Simulation summary

NaPdAlF6 [P-31c] was studied in r²SCAN, where its opposite-spin valence band edge below the VBM equals 0.35 eV and its opposite-spin CBM relative to the overall CBM equals 2.75 eV.
CsRbPdH2 [R3m] was studied in r²SCAN+rVV10, where its conduction-band effective mass parallel to the ab plane equals 0.83 m_e and its electron effective mass me* along the c direction equals 0.82 m_e.